First-principles data

| Compound | Space group | System | Theory | Result |
|---|---|---|---|---|
| InGa4P5 | #160 | -2% strain applied along the [0001] axis | DFT (r2SCAN) | strain energy 4.309 meV per atom; tension-positive uniaxial stress -3.236 GPa |
| β-PtO2 | Pnnm | -3% uniaxial strain along [001] | DFT (PBEsol) | strain energy 11.02 meV per atom; tension-positive uniaxial stress -10.52 GPa |
| Hf2Ge | I4/mcm | +4.5% uniaxial strain along [100] | rev-vdW-DF2 | strain energy 24.13 meV per atom; tension-positive uniaxial stress 8.847 GPa |
| NaBiHf2O6 | Imm2 | +1% uniaxial strain along [001] | vdW-DF3-opt1 | strain energy 0.691 meV per atom; tension-positive uniaxial stress 1.853 GPa |
| Be5Pt | #216 | ε_biax = -3.6% in the (001) plane, all other strains zero | MS0 | strain energy 37.24 meV per atom; half-trace of the in-plane stress tensor (compression negative) -20.51 GPa |
| Ba2CaO3 | C2/c | +2.4% shear strain between [001] and [010] | DFT (r2SCAN) | strain energy 0.927 meV per atom; stress in shear 0.610 GPa |
| aluminum antimonide (AlSb) | - | -2.4% (001) biaxial strain | rSCAN | strain energy 9.944 meV per atom; half-trace of the in-plane stress tensor (compression negative) -2.297 GPa |
| 3R-molybdenum ditelluride | #160 | +3% (0001) biaxial strain | r2SCAN+rVV10 | strain energy 20.26 meV per atom; half-trace of the in-plane stress tensor (compression negative) 4.124 GPa |
| monoclinic yttria | #12 | +1.12% shear, axes [100] and [010] | DFT (PBEsol) | strain energy 0.511 meV per atom; stress in shear 1.084 GPa |
| Na2GeN2 | #139 | -1.5% (100) biaxial strain | SOGGA | strain energy 2.961 meV per atom; half-trace of the in-plane stress tensor (compression negative) -1.909 GPa |
| Cs2PtCl2Br2 | #25 | -3% (001) biaxial strain | DFT (PBEsol) | strain energy 5.288 meV per atom; half-trace of the in-plane stress tensor (compression negative) -0.774 GPa |
| Ba4Hf3O10 | #139 | +0.75% shear, axes [100] and [001] | r2SCAN+D3(BJ)-ATM+SOC | strain energy 0.172 meV per atom; stress in shear 0.480 GPa |
| tetragonal SrC2 | I4/mmm | -2.4% biaxial strain in the (110) plane | vdW-DF-cx | strain energy 11.81 meV per atom; half-trace of the in-plane stress tensor (compression negative) -4.474 GPa |
| Ba2Sn3O8 | #12 | ε_biax = +1.5% in the (001) plane, all other strains zero | DFT (PBEsol) | strain energy 4.669 meV per atom; half-trace of the in-plane stress tensor (compression negative) 2.998 GPa |
| potassium niobate (KNbO3) | #99 | -3% strain applied along the [001] axis | rSCAN | strain energy 4.726 meV per atom; tension-positive uniaxial stress -4.128 GPa |
| In3GaN2As2 | Cm | -0.5% biaxial strain in the (010) plane | PET-MAD-S 1.6+D3(BJ) (machine-learned potential) | strain energy 0.515 meV per atom; half-trace of the in-plane stress tensor (compression negative) -0.859 GPa |
| TiSi4C5 | #82 | ε_biax = +3.6% in the (001) plane, all other strains zero | revTPSS | strain energy 36.97 meV per atom; half-trace of the in-plane stress tensor (compression negative) 14.51 GPa |
| PbSnSSe | #10 | -1% strain applied along the [100] axis | DFT (PBEsol) | strain energy 0.486 meV per atom; tension-positive uniaxial stress -0.595 GPa |
| La2SeF2Cl2 | #166 | -2.4% strain applied along the [1-100] axis | r2SCAN+D3(BJ) | strain energy 4.349 meV per atom; tension-positive uniaxial stress -2.598 GPa |
| Cu3AsS4 | #215 | +1% (111) biaxial strain | hybrid DFT (HSE06) | strain energy 1.705 meV per atom; half-trace of the in-plane stress tensor (compression negative) 1.414 GPa |
| ilmenite-type cadmium metastannate | - | under uniaxial strain of +1.5% in the [11-20] direction, other dimensions fixed | DFT (PBEsol) | strain energy 2.323 meV per atom; tension-positive uniaxial stress 3.789 GPa |
| Mg2SeTe | P3m1 | -1% biaxial strain in the (0001) plane | BLYP+D3(BJ) | strain energy 1.444 meV per atom; half-trace of the in-plane stress tensor (compression negative) -0.801 GPa |
| V2MoO8 | #35 | +1% (001) biaxial strain | DFT (LDA) | strain energy 3.074 meV per atom; half-trace of the in-plane stress tensor (compression negative) 4.130 GPa |
| stannite Cu2HgGeS4 | I-42m | +3.38% shear strain between [001] and [110] | DFT (r2SCAN) | strain energy 2.740 meV per atom; stress in shear 1.308 GPa |